Computed values

WTiC2 (P-6m2) | r²SCAN | a-axis length 3.594 Å | cell length c 4.260 Å
AlB3N2As2 (Imm2) | PET-OMat-S (machine-learned potential) (remark: doubtful: it relaxed to a cell whose proportions differ from the given one's by over 8%) | atomic volume 17.1 Å³ per atom
NaBaBi (P31m), neutral Na self-interstitial, 27-atom cell | PBEsol+D3(BJ) (remark: doubtful) | net spin magnetization integrated over the cell 0.000 μB | largest local magnetic moment (spin contribution) 0.000 μB
FeB (I41/amd) | GGA-PBEsol | a-axis length 2.902 Å | cell length c 14.79 Å | mass density 7.108 g/cm³ | average distance from each atom to its closest neighbor 1.954 Å | shortest interatomic contact 1.791 Å; vs experimental value: FeB (Pnma): density 6.75 g/cm³
Ge2SiC (P3m1), neutral Si-on-Ge antisite defect (next to 3 C and 1 Si), 36-atom cell, from the pure elements | DFT-LDA (remark: doubtful: it includes the strain energy of another functional's geometry) | E_form -0.30 eV
ZrSe3 (P21/m), ultrathin sheet, 2 layers | r²SCAN+D3(BJ) | average distance from each atom to its closest neighbor 2.539 Å | separation of the outermost nuclei along the surface normal 15.62 Å | average spacing between neighboring layers 9.413 Å
MnFeNi2 (I-4m2), (100) surface, 3.5 Å film | GGA-PBE (remark: not the ground state) | WF 3.92 eV
Ti2Pt2SnPb (P-4m2) | GGA-PBEsol | mass density 11.28 g/cm³ | average distance from each atom to its closest neighbor 2.678 Å | mean bond length at the Sn site for 4-fold coordination 2.658 Å | mean bond length at the Pb site for 4-fold coordination 2.717 Å